DFT results

With PBE, we obtain for β-LiPb a heat of formation of -0.29 eV atom⁻¹. Experiment gives LiPb (Pm-3m) a formation enthalpy of -61.2 kJ/mol (β-brass type, 298 K).
With rSCAN, we obtain for Pd3PtGe2Si2 (Pm) a N(E) within ~0.4 eV of E_F of 0.248 states/eV per atom.
Calculations on a 2D sheet of Ga6TeS2Se3 with PBE (remark: doubtful) yield an ionisation energy of 5.78 eV.
Calculations on O_N in Ti3Zn3N (Fd-3m) (1 in every 4 substituted) with r2SCAN yield a N(E) within ~0.4 eV of E_F of 0.653 states/eV per atom.
Calculations on ordered Na0.5Li0.5YSe2 (C2/m) with PBEsol yield a calculated band-gap energy of 1.61 eV.
With LDA, we obtain for the SrGaAl (11-20) surface (P-6m2) (10.9 Å slab) (remark: doubtful: it includes the strain energy of another functional's geometry) a surface energy γ of 1.23 J m-2.
Calculations on the YInB2N4 (010) surface (Cm) (7.2 Å slab) with HSE06@PBE yield an electron affinity χ of 2.85 eV.
With MACE-MPA-0 (machine-learned potential), we obtain for ordered Co2Hf0.5Zr0.5SiGe (Amm2) a speed of sound (shear waves, polycrystal) of 3.102 km/s and an elastic Debye temperature θ_D of 427.3 K.
Calculations on Cu4In3AlO8 (P2/m) with PBEsol yield a bulk elastic modulus of 143 GPa.
With LDA, we obtain for the LaRu2P2 (101) surface (I4/mmm) (11.3 Å slab) a N(E) within ~0.2 eV of E_F of 0.672 states/eV per atom.
With revPBE+D3(BJ), we obtain for In2SeS (P1) a calculated widest gap in the density of states around E_F of 0.551 eV and a calculated energy of the lowest unoccupied state relative to the highest occupied state of 0.551 eV.
Calculations on a neutral P interstitial in wurtzite InP (P63mc) (36-atom cell) with PBEsol (remark: doubtful: the moment doesn't fit the electron count, so bands are partly filled on this k-mesh) yield a M_tot per cell of 0.674 Bohr magnetons and a largest local magnetic moment (spin contribution) of 0.092 Bohr magnetons.